Task: estimate the PET-OMat-S (machine-learned potential) result for Li2AuP in P63/mmc.
Answer: isotropic shear modulus μ (Hill approximation) 30.60 GPa, Hill Young's modulus E<sub>H</sub> 78.46 GPa, single-crystal elastic constant C11 137.3 GPa, single-crystal elastic constant C12 66.15 GPa, single-crystal elastic constant C13 20.06 GPa and single-crystal elastic constant C33 85.62 GPa

Q: What does SevenNet-0 (machine-learned potential) give for trigonal In<sub>2</sub>GaPAs<sub>2</sub> in P3m1?
A: The isotropic shear modulus μ (Hill approximation) is 21.55 GPa, the Hill Young's modulus E<sub>H</sub> is 56.51 GPa, the single-crystal elastic constant C11 is 81.85 GPa, the single-crystal elastic constant C12 is 35.28 GPa, the single-crystal elastic constant C13 is 32.15 GPa and the single-crystal elastic constant C33 is 86.01 GPa.

Q: What does PBEsol give for cubic SnF<sub>2</sub> (tin difluoride) in Fm-3m?
A: The isotropic shear modulus μ (Hill approximation) is 22.31 GPa, the Hill Young's modulus E<sub>H</sub> is 61.21 GPa, the single-crystal elastic constant C11 is 115.3 GPa, the single-crystal elastic constant C12 is 61.89 GPa, the single-crystal elastic constant C44 is 19.77 GPa and the highest phonon frequency at q = 0 for the cell used in the calculation is 318.5 cm^-1.
In the lab, SnF2 (monoclinic, C2/c) shows a shear modulus of 12.06 GPa (single crystal, 293 K, Hill average of single-crystal constants, ultrasonic pulse).

Task: estimate the PET-OMat-S (machine-learned potential) result for trigonal InGaNSb in P3m1.
Answer: isotropic shear modulus μ (Hill approximation) 18.02 GPa, Hill Young's modulus E<sub>H</sub> 49.36 GPa, single-crystal elastic constant C11 90.39 GPa, single-crystal elastic constant C12 57.00 GPa, single-crystal elastic constant C13 39.66 GPa and single-crystal elastic constant C33 116.2 GPa

Q: What does PBEsol give for Bi2O2Se in Fmmm?
A: The isotropic shear modulus μ (Hill approximation) is 34.22 GPa, the Hill Young's modulus E<sub>H</sub> is 90.77 GPa, the Poisson's ratio (Voigt–Reuss–Hill average) is 0.326, the isotropic aggregate V<sub>P</sub> is 3.711 km s⁻¹, the transverse elastic wave velocity in the polycrystal is 1.885 km s⁻¹ and the elastic Debye temperature θ<sub>D</sub> is 238.9 K.
Experimentally, Bi2O2Se (I4/mmm) has a Young's modulus of 59.9 GPa, a Poisson's ratio of 0.36, a longitudinal speed of sound of 3541 m/s and a transverse speed of sound of 1637 m/s.

Task: estimate the SevenNet-0 (machine-learned potential) result for cubic MgZnIn<sub>4</sub>O<sub>8</sub> in F-43m.
Answer: isotropic shear modulus μ (Hill approximation) 48.46 GPa, Hill Young's modulus E<sub>H</sub> 129.4 GPa, highest phonon frequency at q = 0 for the cell used in the calculation 560.3 cm^-1, ΔE<sub>mix</sub> vs. Fd-3m MgIn<sub>2</sub>O<sub>4</sub> and Fd-3m ZnIn<sub>2</sub>O<sub>4</sub> -0.226 meV per atom, Poisson's ratio (Voigt–Reuss–Hill average) 0.335 and isotropic aggregate V<sub>P</sub> 5.684 km s⁻¹

Q: What does GFN1-xTB (tight binding) give for trigonal In<sub>6</sub>P<sub>3</sub>SbAs<sub>2</sub> in P31m?
A: The isotropic shear modulus μ (Hill approximation) is 17.62 GPa, the Hill Young's modulus E<sub>H</sub> is 48.09 GPa, the highest phonon frequency at q = 0 for the cell used in the calculation is 326.6 cm^-1, the Poisson's ratio (Voigt–Reuss–Hill average) is 0.364, the Vickers hardness (empirical model) is 2.661 GPa and the isotropic aggregate V<sub>P</sub> is 3.990 km s⁻¹.

Task: estimate the PBEsol result for Cd2HgF6 in Immm.
Answer: isotropic shear modulus μ (Hill approximation) 25.78 GPa, Hill Young's modulus E<sub>H</sub> 71.55 GPa, Poisson's ratio (Voigt–Reuss–Hill average) 0.388, isotropic aggregate V<sub>P</sub> 4.357 km s⁻¹ and transverse elastic wave velocity in the polycrystal 1.867 km s⁻¹

Task: estimate the Stillinger-Weber (force field) result for trigonal CdHgSTe in P3m1.
Answer: isotropic shear modulus μ (Hill approximation) 20.66 GPa, Hill Young's modulus E<sub>H</sub> 54.62 GPa, single-crystal elastic constant C11 78.80 GPa, single-crystal elastic constant C12 39.48 GPa, single-crystal elastic constant C13 34.36 GPa and single-crystal elastic constant C33 85.63 GPa

Q: What does RPBE give for tetragonal Cd<sub>2</sub>TeS in P-4m2?
A: The isotropic shear modulus μ (Hill approximation) is 13.34 GPa, the Hill Young's modulus E<sub>H</sub> is 35.90 GPa, the ΔE<sub>mix</sub> vs. F-43m CdTe and F-43m CdS is 38.41 meV per atom, the Poisson's ratio (Voigt–Reuss–Hill average) is 0.346, the isotropic aggregate V<sub>P</sub> is 3.389 km s⁻¹ and the transverse elastic wave velocity in the polycrystal is 1.644 km s⁻¹.

Q: What does PET-OMat-S (machine-learned potential) give for tetragonal Sc<sub>2</sub>Hf<sub>2</sub>CuAg<sub>3</sub> in I4mm?
A: The isotropic shear modulus μ (Hill approximation) is 23.55 GPa, the Hill Young's modulus E<sub>H</sub> is 65.08 GPa, the highest phonon frequency at q = 0 for the cell used in the calculation is 218.5 cm^-1 and the ΔE<sub>mix</sub> vs. P4/mmm ScHfCu<sub>2</sub> and P4/mmm ScHfAg<sub>2</sub> is 13.80 meV per atom.

Task: estimate the PET-OMAD-S (machine-learned potential) result for tetragonal Cs<sub>2</sub>PbSnCl<sub>6</sub> in P4/mmm.
Answer: isotropic shear modulus μ (Hill approximation) 10.01 GPa, Hill Young's modulus E<sub>H</sub> 26.40 GPa, single-crystal elastic constant C11 37.25 GPa, single-crystal elastic constant C12 27.94 GPa, single-crystal elastic constant C13 7.54 GPa and single-crystal elastic constant C33 57.92 GPa

Task: estimate the SevenNet-l3i5 (machine-learned potential) result for rhombohedral TiAlGa<sub>2</sub>O<sub>6</sub> in R3.
Answer: isotropic shear modulus μ (Hill approximation) 79.98 GPa, Hill Young's modulus E<sub>H</sub> 212.5 GPa, single-crystal elastic constant C11 349.8 GPa, single-crystal elastic constant C12 175.8 GPa, single-crystal elastic constant C13 132.4 GPa and single-crystal elastic constant C33 294.8 GPa

Q: What does PBE give for cubic Sn<sub>5</sub>Si<sub>3</sub> in P-43m?
A: The isotropic shear modulus μ (Hill approximation) is 31.00 GPa, the Hill Young's modulus E<sub>H</sub> is 76.74 GPa, the highest phonon frequency at q = 0 for the cell used in the calculation is 315.4 cm^-1 and the mixing energy relative to Si and Sn in the Fd-3m structure is 143.3 meV per atom.

Task: estimate the PET-OMat-S+D3(BJ) (machine-learned potential) result for Sb4S3SeTe2 in Pm.
Answer: isotropic shear modulus μ (Hill approximation) 17.22 GPa and Hill Young's modulus E<sub>H</sub> 44.05 GPa

Task: estimate the PBE result for TaNbN2 in P-6m2.
Answer: isotropic shear modulus μ (Hill approximation) 228.2 GPa, Hill Young's modulus E<sub>H</sub> 555.3 GPa, single-crystal elastic constant C11 603.1 GPa, single-crystal elastic constant C12 201.9 GPa, single-crystal elastic constant C13 138.3 GPa and single-crystal elastic constant C33 786.0 GPa